monoclinic HfO2 (P21/c), Nb on Hf's site next to a vacancy of O, charge -3, spin 1, on the O site with 3 Hf at a mean 2.08 Å, about C1 symmetry, nucleus: Hf with 7 O at 2.04 to 2.26 Å, 3.85 Å from the atom with the most spin by DD-PBE0 on HSE06 geometries (remark: hardly checked against measurements for such a metal; the ground state is unsure; the isotropic part lacks core polarization) → isotropic ¹⁷⁷Hf hyperfine coupling a 4.89 MHz, axial ¹⁷⁷Hf hyperfine coupling b (A∥ = a + 2b) 0.21 MHz
HfZrO₄ (#7), H-Al pair (Hᵢ–Al_Hf), polar orthorhombic phase, Hf and Zr in alternate (001) planes, charge -1, spin 1/2, about C1 symmetry, nucleus: Hf with 7 O at 2.06 to 2.34 Å, 3.28 Å from the atom with the most spin by HSE (remark: hardly checked against measurements for such a metal; this charge is never the stable one; the isotropic part lacks core polarization) → isotropic ¹⁷⁷Hf hyperfine coupling a -13.1 MHz, axial ¹⁷⁷Hf hyperfine coupling b (A∥ = a + 2b) 1.87 MHz
sapphire (Al₂O₃), H-Hf pair (Hᵢ–Hf_Al), charge -1, spin 1/2, about C1 symmetry, nucleus: Hf with 1 H at 1.76 Å and 6 O at 2.07 to 2.21 Å, part of the defect and with the most spin by PBEsol on HSE06 geometries (remark: hardly checked against measurements for such a metal; the orbital term is left out, and may be large; the isotropic part lacks core polarization) → isotropic ¹⁷⁷Hf hyperfine coupling a -37.3 MHz, axial ¹⁷⁷Hf hyperfine coupling b (A∥ = a + 2b) 15.1 MHz
beta-Si3N4 (P63/m), Hf on Si's site next to interstitial O, charge -1, spin 1/2, about C1 symmetry, nucleus: Hf with 4 N at 1.99 to 2.08 Å and 1 O at 2.04 Å, part of the defect, 2.04 Å from the atom with the most spin by DD-PBE0 on HSE06 geometries (remark: this charge is never the stable one; the isotropic part lacks core polarization) → isotropic ¹⁷⁷Hf hyperfine coupling a -30.8 MHz, axial ¹⁷⁷Hf hyperfine coupling b (A∥ = a + 2b) 1.55 MHz